Calculated properties

[transition-state theory on ωB97M-V//r²SCAN+rVV10] MgF2(110), ligand transfer F* + SnCl4 → Cl* + SnFCl3, which hands Cl to a top Mg atom (originally bonded to 5 F), 1.58 nm² cell (remark: r2SCAN+rVV10 missed its lab check on barriers; a higher saddle may lie on the way; a lower path may exist; the products lie above the transition state; the saddle may be that of another motion): base-10 logarithm of the forward rate per unoccupied site in s⁻¹, from the gas at 1 Torr, 350 °C = 4.3, log10 k (k in s⁻¹) at 150 °C, starting from the adsorbed state = 4.4, log10 k (k in s⁻¹) at 250 °C, starting from the adsorbed state = 5.9, log10 k (k in s⁻¹) at 350 °C, starting from the adsorbed state = 6.9
[transition-state theory on rev-vdW-DF2//r²SCAN+rVV10] H-Ge(100) surface (2×1, 1 H on each dimer atom), etch step (*Ge)2(*GeH)Ge(OH) + H2O(g) → (*Ge)2Ge(OH)2 + *GeH2 (H2O breaking the Ge-Ge dimer bond), 1.28 nm² slab model (remark: r2SCAN+rVV10 missed its lab check on barriers): log10 of the forward rate per vacant site (s⁻¹) from the gas at a reactant partial pressure of 1 Torr and 25 °C = -9.6, log10 of the forward rate per vacant site (s⁻¹) from the gas at a reactant partial pressure of 1 Torr and 250 °C = -4.5, log10 of the forward rate per vacant site (s⁻¹) from the gas at a reactant partial pressure of 1 Torr and 600 °C = -1.7, log₁₀ of the surface reaction rate constant k (s⁻¹) from the adsorbed state at 25 °C = -6.9, log₁₀ of the surface reaction rate constant k (s⁻¹) from the adsorbed state at 250 °C = 1.1, log₁₀ of the surface reaction rate constant k (s⁻¹) from the adsorbed state at 600 °C = 5.3
[transition-state theory on RPBE//r²SCAN+rVV10] otherwise clean GaAs(001) with the β2(2×4) reconstruction, reaction PH3(g) + Cl* → PH2* + HCl(g) (exchange with a surface group; the molecule's H atom bonds to the surface group's Cl atom, and the rest of the molecule stays on the surface) at a surface Ga atom at the trench's edge, next to an H-covered As atom, in-plane cell area 2.55 nm² (remark: not checked against measurements; a higher saddle may lie on the way; the barrier may be largely the molecule's release from another site): log10 of the rate in s⁻¹ per unoccupied site for gas-phase reactant at 1 Torr crossing the barrier at 400 °C = -10.3, log10 of the rate in s⁻¹ per unoccupied site for gas-phase reactant at 1 Torr crossing the barrier at 550 °C = -7.9, log10 of the rate in s⁻¹ per unoccupied site for gas-phase reactant at 1 Torr crossing the barrier at 700 °C = -6.3
[transition-state theory on HSE06-D3(BJ)//r²SCAN+rVV10] α-cristobalite SiO2(101) with a surface OCH3 density of 4.9 nm⁻², etch step (*O)3Si(OCH3) + HF(g) → (*O)2SiF(OCH3) + *OH (HF breaking the Si-O back bond), 1.63 nm² slab model (remark: r2SCAN+rVV10 missed its lab check on barriers): log10 of the forward rate per vacant site (s⁻¹) from the gas at a reactant partial pressure of 1 Torr and 25 °C = -14.7, log10 of the forward rate per vacant site (s⁻¹) from the gas at a reactant partial pressure of 1 Torr and 250 °C = -7.4, log10 of the forward rate per vacant site (s⁻¹) from the gas at a reactant partial pressure of 1 Torr and 600 °C = -3.5, log₁₀ of the surface reaction rate constant k (s⁻¹) from the adsorbed state at 25 °C = -11.7, log₁₀ of the surface reaction rate constant k (s⁻¹) from the adsorbed state at 250 °C = -1.6, log₁₀ of the surface reaction rate constant k (s⁻¹) from the adsorbed state at 600 °C = 3.8